GaN, Fe–Cd defect pair (Fe_Ga–Cd_Ga), charge -1, spin 5/2, about Cs symmetry, nucleus: Ga with 4 N at 1.90 to 1.96 Å, 3.2 Å from the atom with the most spin, mean of 2 alike / HSE06 / CQ(⁶⁹Ga): -10.8 MHz / EFG asymmetry parameter η: 0.38 / N↑ − N↓ in the atom's Voronoi cell: 0.014 electrons / spin-up minus spin-down s occupation in the atom's PAW sphere: 0.003 electrons / spin-up minus spin-down p occupation in the atom's PAW sphere: 0.008 electrons / d-projected spin magnetization within the atom's PAW sphere: 0.005 electrons